First-principles data

dissociative ionization of gas-phase SnF₂(NH₂) by electron impact to give SnF(NH₂)⁺ + F + 2e⁻ / PBE0-D3(BJ)//ωB97X-D3(BJ) (remark: not checked against measurements) / thermodynamic threshold (T = 0 K): 11.91 eV
dissociation step *CHCHC → *CHC + *CH on the (211) facet of Rh / r2SCAN+rVV10//rev-vdW-DF2 (remark: not checked against measurements; the slab's lower magnetic state isn't used) / ΔE_rxn (species adsorbed separately): -0.51 eV
SH⁻ formation from La(SH)₃ by gas-phase DEA with loss of neutral La(SH)₂ / CCSD(T)//ωB97X-D3(BJ) (remark: not checked against measurements) / thermodynamic threshold (T = 0 K): 1.81 eV
amorphous In-Ga oxide (In:Ga = 1:1), O vacancy (charge +1; the missing O was bonded to 1 In and 2 Ga; nearest metals Ga at 1.7 Å, In at 1.9 Å, Ga at 2.6 Å, Ga at 3.3 Å and In at 3.4 Å) / HSE06 on r2SCAN geometries (remark: not checked against measurements; a learned potential made the glass; this form is never the stable one in HSE06) / standard deviation of the full EPR spectrum due to In, Ga and H hyperfine splittings: 223.2 mT / square root of the second central moment of the full EPR spectrum due to In, Ga and H hyperfine interactions without the nucleus contributing most: 32.2 mT / spin participation ratio (as a fraction of a cell of about 180 atoms): 0.040
gaseous Co(SiCl3)(CO)2, name: dicarbonyl(trichlorosilyl)cobalt / B2GP-PLYP-D3(BJ)//ωB97X-D3(BJ) (remark: not checked against measurements; a ground state's spin is unsure; an electronic state is unsure) / vertical first electron affinity: 1.18 eV
one Mo atom on free-standing monolayer 1H-MoS2 with a 21.8° tilt boundary of pentagons and heptagons, with Mo-Mo bonds / rev-vdW-DF2 on r2SCAN+rVV10 geometries (remark: not checked against measurements; leaving the opening costs more) / through-sheet diffusion barrier from where the atom lands: 0.53 eV
La-substituted wurtzite AlN (8.33% cation-site substitution), (0001) epitaxial film, biaxial strain of +2%, alloy modelled by one Al₄₄La₄N₄₈ SQS, spatially uniform P reversal passing through hexagonal BN-like layers / DFT-PBEsol (remark: the same calculation in r2SCAN+rVV10 missed its lab check; real films switch at far lower fields) / homogeneous-switching coercive field from the path's steepest slope, forward: 25.3 MV/cm / E_c,int from the path's maximum slope, backward direction: 24.8 MV/cm
dissociative attachment process e + MoOF₄ → O⁻ + MoF₄ in the gas phase / CCSD(T)//ωB97X-D3(BJ) (remark: not checked against measurements; some of this molecule's thresholds have a large triples correction) / thermodynamic threshold (T = 0 K): 4.62 eV
β-Si3N4(0001) with 6.0 OH and 6.0 NH per nm², reaction N-H* + HfI4 → N-HfI3* + HI, 1.50 nm² cell, gas at 10 Pa / transition-state theory on optB88-vdW//r2SCAN+rVV10 (remark: r2SCAN+rVV10 missed its lab check on sticking probabilities; includes a surface proton's move; other bonds change too; the saddle may be that of another motion; the slab has a lower form; with estimated vibrations) / base-10 logarithm of the per-site net rate in s⁻¹ at 150 °C, assuming no competing reactions: -11.6 / base-10 logarithm of the per-site net rate in s⁻¹ at 250 °C, assuming no competing reactions: -7.3 / base-10 logarithm of the per-site net rate in s⁻¹ at 350 °C, assuming no competing reactions: -6.2 / base-10 logarithm of the per-site net rate in s⁻¹ at 450 °C, assuming no competing reactions: -5.5
Sn(tBu)(NMe2)3 adsorbed on α-cristobalite SiO2(101) with 4.9 single silanols per nm², not dissociated, surface concentration 0.61E14 cm-2 / r2SCAN+rVV10 (remark: this method missed its lab check) / adsorption energy E_ads (negative = exothermic): -1.35 eV
bare RuAl(110), Mo atom (bonded to 5 Cl, and to Al of the surface) of intact adsorbed MoCl5, coverage 1.00 per nm² / RPBE ΔSCF on r2SCAN+rVV10 geometries (remark: its lab check passed, but had no case like this; its calibration, in a metal, may not carry over; at best metastable, as a reacted form is lower; about the mean of a spin-split line; less sure for a transition metal in a compound) / Mo 3d5/2 binding energy (referenced to the Fermi level, calibrated to one measured line): 228.59 eV
gas-phase dissociative ionization e⁻ + BMeF → BMe + F⁺ + 2 e⁻ / ωB97M-V//ωB97X-D3(BJ) (remark: not checked against measurements) / thermodynamic threshold (T = 0 K): 23.31 eV
transfer of the acetylacetonate ligand from adsorbed Al(acac)I to the Al/Rh-terminated RhAl(110) surface to give adsorbed AlI, acac: acetylacetonate / r2SCAN+rVV10//rev-vdW-DF2 (remark: the same calculation in rev-vdW-DF2 missed its lab check; a pose with a barely broken bond is lower) / forward barrier E_a,fwd, referenced to the adsorbed reactant: 1.93 eV
an adatom of Ni on free-standing monolayer h-BN / DFT-HSE06 (remark: such values missed their lab check) / E(1+/0) - E_VBM: 1.72 eV / vacuum-aligned ε(+1/0): -4.85 eV / E(0/1-) - E_VBM: 4.77 eV / vacuum-aligned ε(0/-1): -1.80 eV
F⁻-induced Ti–O bond scission in the TiO₂ model cluster Ti(OH)₃-OTi(OH)₃ in water, 3 additional explicit water molecules, 1 M etchant, pathway in which the metal first binds the incoming group / ωB97M-V/SMD//B3LYP-D4 (remark: this method missed its lab check; the metal has fewer neighbors than in many solids, so may react far more easily than its film; the metal may hold too few waters; ωB97M-V's barriers on metals are below measured ones; forms with a further bridge, which can be much lower, were left out) / Δ‡G at 25 °C (greatest increase from the reactants or any preceding local minimum): 43.8 kJ/mol / log10 of the reaction rate per bond in 1/s from the Eyring equation at 25 °C with 1 M etchant: 5.1
[Ag(NH₂OH)(OH)](aq), linear, singlet, ligand bound by 1 amine N, protonated at O on N; ligand, in any protonation state: hydroxylamine / ωB97M-V/SMD//B3LYP-D4 with no outer waters / net atomic charge of silver from intrinsic atomic orbitals: 0.66 e / partial charge of the coordinated NH₂OH group in the intrinsic atomic orbital basis: 0.15 e / intrinsic atomic orbital (IAO) charge of the hydroxo ligand: -0.80 e / IAO charge on the most positive H: 0.426 e
gaseous InFI2, name: fluorodiiodoindium / ωB97M-V//ωB97X-D3(BJ) (remark: not checked against measurements) / vertical IP: 10.02 eV / adiabatic IE: 9.78 eV / adiabatic EA: 2.42 eV
the gas-phase reaction MoCp2H2 → MoCpH2 + Cp / r2SCAN-D4//PBE0-D3(BJ) (remark: not checked against measurements; a ground state's spin is unsure) / bond dissociation enthalpy at 298 K: 470.8 kJ/mol
zinc–platinum neutral-atom pair in isolation, most stable electronic state found, E = 0 for the dissociated atoms / scalar-relativistic LDA (remark: not checked against measurements) / energy relative to the separated atoms at R = 0.35 Å: 8126.5 eV / energy relative to the separated atoms at R = 0.4 Å: 5527.0 eV / energy relative to the separated atoms at R = 0.45 Å: 3890.9 eV / energy relative to the separated atoms at R = 0.5 Å: 2795.5 eV / energy relative to the separated atoms at R = 0.6 Å: 1465.7 eV / energy relative to the separated atoms at R = 0.7 Å: 800.9 eV
reactant complex of the gas-phase ligand exchange Ir(CH2CHCHCH2)Cp + AlH3 → IrH(CH2CHCHCH2) + AlH2Cp, spin-zero state / ωB97X-D3(BJ) / molar entropy at 298 K and 1 bar referenced to the isolated reactants: -158.5 J/(mol K) / bond length d_Ir–Al of the additional bond between the two reacting species: 2.68 Å / order of the additional iridium-aluminum bond between the two reacting species from Mayer analysis: 0.41 / Hirshfeld group charge Q of the atoms originating from the first reactant: 0.41 e
gaseous Si(nPr)Cl3, name: trichloro(propyl)silane / r2SCAN-D4//ωB97X-D3(BJ) (remark: this method's mean absolute error is over its lab check's limit) / adiabatic EA: 0.46 eV
hcp Ti, vacancy (VTi), at the energy minimum of the migration path / DFT-PBEsol (remark: this method missed its lab check) / algebraically smallest eigenvalue of P_ij, the elastic dipole tensor (positive if the crystal expands): -6.4 eV / P_2, elastic dipole tensor eigenvalue with P_1 ≤ P_2 ≤ P_3 (positive for expansion): -4.4 eV / P_1 (elastic dipole principal values ordered P_1 ≥ P_2 ≥ P_3, positive for dilatation of the crystal): -4.4 eV
amorphous InGaZnO₄ cooled from the melt at 3 K/ps, In atom (bonded to 5 O; to 6 O without the defect; 2.36 Å from the defect) at an O vacancy (charge 0; the missing O was bonded to 2 In and 1 Ga; nearest metals Ga at 1.6 Å, In at 1.8 Å, In at 2.4 Å, Ga at 3.3 Å and Zn at 3.4 Å) / LAK on r2SCAN geometries (remark: such values missed their lab check, which had only other elements; a learned potential made the glass) / ¹¹⁵In quadrupolar coupling constant C_Q: -334 MHz
Ta(CH₃)Cl₄* + H* -> TaCl₄* + CH₄* step on the Al-terminated Al₃Ta(110) slab / harmonic transition-state theory on optB88-vdW//rev-vdW-DF2 (remark: the same calculation in rev-vdW-DF2 missed its lab check on barriers; a lower minimum lies just before the saddle) / log10 of the forward reaction rate per site in s⁻¹ at unit coverages and 200 °C: 6.9 / log10 of the forward reaction rate per site in s⁻¹ at unit coverages and 300 °C: 7.8 / log10 of the forward reaction rate per site in s⁻¹ at unit coverages and 400 °C: 8.5